Calculated properties

| Crystal | Symmetry | Theory | Remark | Result | measured |
|---|---|---|---|---|---|
| ScTa4C4 | I4/m, no. 87 | r²SCAN | - | crystallographic density Dx 12.03 g/cm3; signed distance to the hull of all other phases (positive above) 1 meV/atom; E_coh 8.12 eV/atom; total DOS at the Fermi energy 0.18 per eV per atom | - |
| Zr2NiGe2 | C2/m, no. 12 | r²SCAN | - | crystallographic density Dx 7.61 g/cm3; signed distance to the hull of all other phases (positive above) 18 meV/atom; E_coh 5.59 eV/atom; total DOS at the Fermi energy 0.57 per eV per atom | - |
| Ca48MnGe7O64 | Fm-3m | r²SCAN | the magnetic order is undecided | magnetic moment per atom 0.0 μB/atom | - |
| cadmium silicon diphosphide | P-4m2, no. 115 | HSE | - | calculated Eg 1.2 eV | CdSiP2 (I-42d): band gap 2.2 eV |